V_O–F complex near the SiO2/4H-SiC(11-20) interface, a-SiO2 side of interface 1, d = 0.6 Å
functional: HSE06
remark: one site in one model; not checked against measurements
binding energy (positive if bound) relative to interstitial F 5.4 Å into the amorphous SiO2 (Fermi level at the VBM of 4H-SiC): 5.26 eV
binding energy (positive if bound) relative to interstitial F 5.4 Å into the amorphous SiO2 (Fermi level at mid-gap of 4H-SiC): 2.26 eV
binding energy (positive if bound) relative to interstitial F 5.4 Å into the amorphous SiO2 (Fermi level at the CBM of 4H-SiC): 0.59 eV

CoSi [P213], free-standing 1.1 nm thick (100) film, 20 atomic layers, both faces Co/Si-terminated and cut 0.87 Å above the next Co/Si layer, with 5.2 N atoms/nm² adsorbed in an ordered layer on the top face
functional: r²SCAN
remark: not checked against measurements; magnetic here, unlike the bulk, perhaps spuriously; the adsorbed layer is unstable against desorbing as molecules
adsorption energy per N atom (against ½ N2, negative if bound, without zero-point energy): 0.20 eV

protolytic elimination of HCl from Ta(CH3)3Cl2 + CH3CH2OH to form Ta(CH3CH2O)(CH3)3Cl in the gas phase
functional: transition-state theory with Eckart tunneling on r2SCAN-D4//ωB97X-D3(BJ)
remark: the same calculation in ωB97M-V missed its lab check on rates
log10 of the rate constant in cm³ molecule⁻¹ s⁻¹ (100 °C, high-pressure limit): -16.3
log10 of the rate constant in cm³ molecule⁻¹ s⁻¹ (200 °C, high-pressure limit): -16.0
log10 of the rate constant in cm³ molecule⁻¹ s⁻¹ (300 °C, high-pressure limit): -15.8
log10 of the rate constant in cm³ molecule⁻¹ s⁻¹ (400 °C, high-pressure limit): -15.6

reconstructed F-terminated amorphous Al2O3, recoil ejection of O from the surface, 1.11 nm² slab at 0 K, O launched at 12.66 eV along the outward normal from 1.41 Å below the top atom, 3 bonds to substrate Al, single run
functional: r2SCAN molecular dynamics
remark: a learned potential made the glass
gain in potential energy (at 4.42 fs): 1.16 eV
gain in potential energy (at 9.28 fs): 4.25 eV
gain in potential energy (at 14.21 fs): 7.10 eV
gain in potential energy (at 22.33 fs): 9.13 eV
gain in potential energy (at 32.73 fs): 9.94 eV
gain in potential energy (at 44.97 fs): 10.73 eV

the gas-phase ligand exchange Ta(CH3)2I3 + Al(CH3)3 → Ta(CH3)3I2 + Al(CH3)2I
functional: PBE0-D3(BJ)//ωB97X-D3(BJ)
remark: not checked against measurements
reaction enthalpy at 298 K: -18.3 kJ/mol

amorphous In-Ga oxide (In:Ga = 1:2), Ga atom (bonded to 4 O and 1 H; to 4 O without the defect; 1.89 Å from the defect) at interstitial H (charge -1; as H on metal; nearest metals Ga at 1.5 Å, Ga at 1.9 Å, Ga at 2.8 Å, In at 3.0 Å and Ga at 3.1 Å)
functional: HSE06 on r2SCAN geometries
remark: such values missed their lab check; a learned potential made the glass; usually not the lowest form at this charge
quadrupole coupling C_Q of ⁷¹Ga: 19.7 MHz

argutite (germanium dioxide), Ru_{Ge}, charge +1, spin 3/2, about D2h symmetry, nucleus: O with 3 Ge at 1.87 to 1.92 Å, 4.41 Å from the atom with the most spin, mean of 8 alike
functional: r2SCAN on HSE06 geometries
remark: in a test radical the isotropic part was over 25% off the all-electron value
isotropic ¹⁷O hyperfine coupling a: -0.40 MHz
axial ¹⁷O hyperfine coupling b (A∥ = a + 2b): -0.36 MHz

the aqueous conversion of [Nb(O2)3(H2O)2]⁻ (dodecahedral, singlet, ligand bound by 6 O) to [Nb(O2)3(H2O)]⁻ (capped octahedral, singlet, ligand bound by 6 O), balanced by liquid water; ligand, in any protonation state: peroxide
functional: ωB97M-V/SMD//B3LYP-D4 with 12 explicit outer waters and a learned potential's vibrations
remark: not checked against measurements; unsure by about 10 kJ/mol
standard Gibbs energy change at 25 °C: 9.0 kJ/mol

amorphous sp²-BN, reaction B-N + HBr → B-Br + H-N of one molecule with one B-N bond, at one 1.48 Å bond picked for a low product, with the attacked B bonded to 3 N, and the leaving N to 3 B at angles of 102° and 143° to the bond, before the molecule comes
functional: r2SCAN+rVV10
remark: the glass is a bond-switching model
Bader charge of the attacked B: 2.28 e
Bader charge of the leaving N: -2.26 e

reaction Rh(hfac)(CO)2* → Rh(CO)2* + hfac* on Rh(211) precovered with 10.1 H per nm², 1.78 nm² cell, hfac: hexafluoroacetylacetonate
functional: rev-vdW-DF2
remark: the barrier may be far too high, as the path may not begin at the reactant's lowest pose; DFT didn't follow the whole path
Rh-O distance in the transition state (breaking bond): 2.21 Å
magnitude of the transition state's imaginary frequency (rigid slab): 78 cm-1
net Bader charge on the adsorbate in the transition state: -0.82 e
zero-point correction to the forward barrier: -0.02 eV

lone Zn adatom at a square-microfaceted A step on Ag(111)
functional: RPBE
energy at the step's foot relative to the terrace: -0.325 eV

Al(CH3)2Cl* → Al(CH3)2* + Cl* on Ta-precovered, Al-terminated Al3Ta(110) (17.9 Ta/nm²), 1.4 nm² of surface per periodic cell
functional: r2SCAN+rVV10//rev-vdW-DF2
remark: the same calculation in rev-vdW-DF2 missed its lab check on clean surfaces' barriers; no saddle was found on the path
energy of the proposed path's top relative to the gas-phase reactant: -3.89 eV